Simulation summary

Compound	Space group	System	Method	Remark	Result	observed
As2CoRh	P-3m1, no. 164	-	PET-OMat-S (machine-learned potential)	-	bulk modulus 146 GPa	-
Ba5Bi2OSe	P4/mmm, no. 123	-	MACE-MPA-0 (machine-learned potential)	without LO-TO splitting	top optical phonon 158 cm-1	-
Hf2CBi	P63/mmc	-	DFT-HSE06	-	bulk modulus 139 GPa	-
SiGe4	R-3m	-	DFT-r2SCAN	-	density 4.762 g/cm³; mean distance to the nearest neighbour 2.427 Å; lattice constant a 3.975 Å; lattice constant c 48.70 Å; mean distance from the Si site to its 4 nearest neighbours 2.408 Å	-
HgSe	P63/mmc	-	DFT (LDA)	doubtful: it relaxed to a cell whose proportions differ from the given one's by over 8%	energy of formation -0.1 eV/atom	HgSe (cubic, F-43m): formation enthalpy -59 kJ/mol
La3TiO4Cl5	Pnma	-2% biaxial strain in the (100) plane	r2SCAN+D3(BJ)	-	hole mass (harmonic mean over directions) 0.917 m_e; energy relative to the unstrained cell 6.731 meV/atom; mean in-plane stress, positive in tension -2.877 GPa	-
GeRu3Si2Zr3	P-6, no. 174	-	DFT-r2SCAN	-	density 8.109 g/cm³; mean distance to the nearest neighbour 2.579 Å	-
AsRhTh	F-43m, no. 216	-	DFT-HSE06	-	theoretical band gap 1.2 eV	-
MoRuGe	P-6m2	-	r2SCAN+rVV10	-	energy of formation -0.1 eV/atom	-
GeSi2Sn	P2/m, no. 10	(010) biaxial strain, ε = +1.5%	DFT-PBEsol	-	volume 24 Å³/atom	-
CdZnO2	I41/amd	-	DFT-PBEsol	-	volume 11 Å³/atom	-
V4Mo3Ir2	P-3m1	at 8 GPa	DFT-r2SCAN	-	lattice constant a 4.266 Å; lattice constant c 7.860 Å; density 11.74 g/cm³; mean distance to the nearest neighbour 2.570 Å; mean distance from the Ir site to its 14 nearest neighbours 2.786 Å	-
As2S3	Pnma, no. 62	-	r2SCAN+D3(BJ)	-	density 3.747 g/cm³; mean distance to the nearest neighbour 2.278 Å; lattice constant a 11.16 Å; lattice constant b 3.530 Å; lattice constant c 11.07 Å; mean distance from the As site to its first shell of neighbours 2.442 Å	As2S3 (orpiment, P21/c): density 3.5 g/cm³ (specific gravity)
Rb4AuI2Cl	Cmmm	-	DFT-HSE06	-	volume 47 Å³/atom	-
CoNbRu3Ti3	P4mm, no. 99	-	DFT-HSE06	-	theoretical band gap 0.0 eV	-
RhSn	C2/m, no. 12	-	DFT-r2SCAN	-	lattice constant a 9.612 Å; lattice constant b 3.367 Å; lattice constant c 4.410 Å; density 10.58 g/cm³; mean distance to the nearest neighbour 2.700 Å; β of the conventional cell 102.8 °	-